{"compound": "V₄Mo₃Rh", "space_group": "Pmmm, No. 47", "method": "r²SCAN", "plasma frequency [eV]": 4.85, "rms Fermi velocity [×10⁵ m/s]": 4.55, "resistivity times mean free path [×10⁻¹⁶ Ω m²]": 10.6, "lowest plasma frequency [eV]": 4.65, "highest plasma frequency [eV]": 5.07, "resistivity times mean free path along best axis [×10⁻¹⁶ Ω m²]": 10.0}
{"compound": "Ba₂Pd₅As₄", "space_group": "Fmmm, No. 69", "method": "r²SCAN", "plasma frequency [eV]": 3.19, "rms Fermi velocity [×10⁵ m/s]": 4.76, "resistivity times mean free path [×10⁻¹⁶ Ω m²]": 24.1, "lowest plasma frequency [eV]": 3.05, "highest plasma frequency [eV]": 3.40, "resistivity times mean free path along best axis [×10⁻¹⁶ Ω m²]": 21.0}
{"compound": "ordered SrGa₂.₅Al₁.₅", "space_group": "P-4m2, No. 115", "method": "r²SCAN", "plasma frequency [eV]": 4.36, "rms Fermi velocity [×10⁵ m/s]": 9.16, "resistivity times mean free path [×10⁻¹⁶ Ω m²]": 25.4, "lowest plasma frequency [eV]": 2.15, "highest plasma frequency [eV]": 5.12, "resistivity times mean free path along best axis [×10⁻¹⁶ Ω m²]": 18.8}
{"compound": "Y₄CNS₂", "space_group": "P2/m, No. 10", "method": "r²SCAN", "plasma frequency [eV]": 4.07, "rms Fermi velocity [×10⁵ m/s]": 7.60, "resistivity times mean free path [×10⁻¹⁶ Ω m²]": 22.7, "lowest plasma frequency [eV]": 3.82, "highest plasma frequency [eV]": 4.23, "resistivity times mean free path along best axis [×10⁻¹⁶ Ω m²]": 21.5}
{"compound": "KRhPaS3", "space_group": "Cmcm", "method": "r²SCAN", "plasma frequency [eV]": 1.66, "rms Fermi velocity [×10⁵ m/s]": 3.90, "resistivity times mean free path [×10⁻¹⁶ Ω m²]": 70.5, "lowest plasma frequency [eV]": 0.06, "highest plasma frequency [eV]": 2.82, "resistivity times mean free path along best axis [×10⁻¹⁶ Ω m²]": 24.3}
{"compound": "TaFe₄", "space_group": "I4/m, No. 87", "method": "r²SCAN", "plasma frequency [eV]": 4.73, "rms Fermi velocity [×10⁵ m/s]": 4.38, "resistivity times mean free path [×10⁻¹⁶ Ω m²]": 10.4, "lowest plasma frequency [eV]": 4.73, "highest plasma frequency [eV]": 4.74, "resistivity times mean free path along best axis [×10⁻¹⁶ Ω m²]": 9.82}
{"compound": "WP", "space_group": "P-6m2", "method": "r²SCAN", "plasma frequency [eV]": 6.00, "rms Fermi velocity [×10⁵ m/s]": 7.48, "resistivity times mean free path [×10⁻¹⁶ Ω m²]": 10.6, "lowest plasma frequency [eV]": 5.60, "highest plasma frequency [eV]": 6.72, "resistivity times mean free path along best axis [×10⁻¹⁶ Ω m²]": 8.24}
{"compound": "Cs5Np2F12", "space_group": "P-1", "method": "r2SCAN+U", "plasma frequency [eV]": 0.23, "rms Fermi velocity [×10⁵ m/s]": 0.30, "resistivity times mean free path [×10⁻¹⁶ Ω m²]": 298, "lowest plasma frequency [eV]": 0.02, "highest plasma frequency [eV]": 0.40, "resistivity times mean free path along best axis [×10⁻¹⁶ Ω m²]": 101}
{"compound": "Ba₈IrPt₂", "space_group": "C2/m, No. 12", "method": "r²SCAN", "plasma frequency [eV]": 2.25, "rms Fermi velocity [×10⁵ m/s]": 3.76, "resistivity times mean free path [×10⁻¹⁶ Ω m²]": 37.9, "lowest plasma frequency [eV]": 2.04, "highest plasma frequency [eV]": 2.57, "resistivity times mean free path along best axis [×10⁻¹⁶ Ω m²]": 28.0}
{"compound": "Ca₃Ag₈", "space_group": "C2/m, No. 12", "method": "r²SCAN", "plasma frequency [eV]": 5.06, "rms Fermi velocity [×10⁵ m/s]": 7.90, "resistivity times mean free path [×10⁻¹⁶ Ω m²]": 15.8, "lowest plasma frequency [eV]": 3.96, "highest plasma frequency [eV]": 5.54, "resistivity times mean free path along best axis [×10⁻¹⁶ Ω m²]": 13.3}
{"compound": "TaWCrMn", "space_group": "F-43m", "method": "r²SCAN", "plasma frequency [eV]": 3.57, "rms Fermi velocity [×10⁵ m/s]": 4.50, "resistivity times mean free path [×10⁻¹⁶ Ω m²]": 19.2}
{"compound": "Sr₃AgFe₂O₈", "space_group": "Pmm2, No. 25", "method": "r2SCAN+U", "plasma frequency [eV]": 2.08, "rms Fermi velocity [×10⁵ m/s]": 4.36, "resistivity times mean free path [×10⁻¹⁶ Ω m²]": 52.2, "lowest plasma frequency [eV]": 1.36, "highest plasma frequency [eV]": 2.69, "resistivity times mean free path along best axis [×10⁻¹⁶ Ω m²]": 31.6}
{"compound": "La₄SnBi₂Te", "space_group": "I-4m2, No. 119", "method": "r2SCAN+rVV10", "plasma frequency [eV]": 1.45, "rms Fermi velocity [×10⁵ m/s]": 4.33, "resistivity times mean free path [×10⁻¹⁶ Ω m²]": 106, "lowest plasma frequency [eV]": 1.45, "highest plasma frequency [eV]": 1.46, "resistivity times mean free path along best axis [×10⁻¹⁶ Ω m²]": 102}
{"compound": "Sr₃NiTc₂O₉", "space_group": "P-3m1, No. 164", "method": "r2SCAN+U", "plasma frequency [eV]": 0.44, "rms Fermi velocity [×10⁵ m/s]": 0.74, "resistivity times mean free path [×10⁻¹⁶ Ω m²]": 219, "lowest plasma frequency [eV]": 0.33, "highest plasma frequency [eV]": 0.48, "resistivity times mean free path along best axis [×10⁻¹⁶ Ω m²]": 194}
{"compound": "Au₄Ga₃Sn", "space_group": "Pmm2, No. 25", "method": "r²SCAN", "plasma frequency [eV]": 6.53, "rms Fermi velocity [×10⁵ m/s]": 10.4, "resistivity times mean free path [×10⁻¹⁶ Ω m²]": 12.5, "lowest plasma frequency [eV]": 5.15, "highest plasma frequency [eV]": 7.29, "resistivity times mean free path along best axis [×10⁻¹⁶ Ω m²]": 10.4}
{"compound": "FeRu2O6", "space_group": "P42/mnm", "method": "r2SCAN+U", "plasma frequency [eV]": 1.13, "rms Fermi velocity [×10⁵ m/s]": 1.59, "resistivity times mean free path [×10⁻¹⁶ Ω m²]": 65.8, "lowest plasma frequency [eV]": 0.78, "highest plasma frequency [eV]": 1.61, "resistivity times mean free path along best axis [×10⁻¹⁶ Ω m²]": 35.4}
{"compound": "In₇Sb", "space_group": "Fm-3m, No. 225", "method": "r²SCAN", "plasma frequency [eV]": 6.82, "rms Fermi velocity [×10⁵ m/s]": 10.1, "resistivity times mean free path [×10⁻¹⁶ Ω m²]": 11.7}
{"compound": "TaMn₂Fe₅", "space_group": "I4/mmm, No. 139", "method": "r²SCAN", "plasma frequency [eV]": 3.12, "rms Fermi velocity [×10⁵ m/s]": 2.74, "resistivity times mean free path [×10⁻¹⁶ Ω m²]": 15.6, "lowest plasma frequency [eV]": 1.62, "highest plasma frequency [eV]": 3.64, "resistivity times mean free path along best axis [×10⁻¹⁶ Ω m²]": 11.8}
{"compound": "Nb₁₀Ge₆S", "space_group": "P-31m, No. 162", "method": "r²SCAN", "plasma frequency [eV]": 2.72, "rms Fermi velocity [×10⁵ m/s]": 3.16, "resistivity times mean free path [×10⁻¹⁶ Ω m²]": 22.5, "lowest plasma frequency [eV]": 2.66, "highest plasma frequency [eV]": 2.82, "resistivity times mean free path along best axis [×10⁻¹⁶ Ω m²]": 20.1}
{"compound": "Y₅Ni₂Pt", "space_group": "I4/mcm, No. 140", "method": "r²SCAN", "plasma frequency [eV]": 1.77, "rms Fermi velocity [×10⁵ m/s]": 1.67, "resistivity times mean free path [×10⁻¹⁶ Ω m²]": 29.3, "lowest plasma frequency [eV]": 1.65, "highest plasma frequency [eV]": 2.01, "resistivity times mean free path along best axis [×10⁻¹⁶ Ω m²]": 23.9}
{"compound": "NbNi₃Si₂", "space_group": "C2/m, No. 12", "method": "r²SCAN", "plasma frequency [eV]": 1.90, "rms Fermi velocity [×10⁵ m/s]": 1.57, "resistivity times mean free path [×10⁻¹⁶ Ω m²]": 23.5, "lowest plasma frequency [eV]": 1.62, "highest plasma frequency [eV]": 2.08, "resistivity times mean free path along best axis [×10⁻¹⁶ Ω m²]": 19.4}
{"compound": "Mg₂AgAu₄Al", "space_group": "R-3m, No. 166", "method": "r²SCAN", "plasma frequency [eV]": 7.49, "rms Fermi velocity [×10⁵ m/s]": 12.2, "resistivity times mean free path [×10⁻¹⁶ Ω m²]": 11.0, "lowest plasma frequency [eV]": 6.91, "highest plasma frequency [eV]": 7.77, "resistivity times mean free path along best axis [×10⁻¹⁶ Ω m²]": 10.4}
{"compound": "GeV2S4", "space_group": "C2/m", "method": "r²SCAN", "plasma frequency [eV]": 1.04, "rms Fermi velocity [×10⁵ m/s]": 2.41, "resistivity times mean free path [×10⁻¹⁶ Ω m²]": 124, "lowest plasma frequency [eV]": 0.59, "highest plasma frequency [eV]": 1.32, "resistivity times mean free path along best axis [×10⁻¹⁶ Ω m²]": 71.7}
{"compound": "MgCoSi", "space_group": "Pnma", "method": "r²SCAN", "plasma frequency [eV]": 3.54, "rms Fermi velocity [×10⁵ m/s]": 3.52, "resistivity times mean free path [×10⁻¹⁶ Ω m²]": 14.7, "lowest plasma frequency [eV]": 3.02, "highest plasma frequency [eV]": 4.39, "resistivity times mean free path along best axis [×10⁻¹⁶ Ω m²]": 9.92}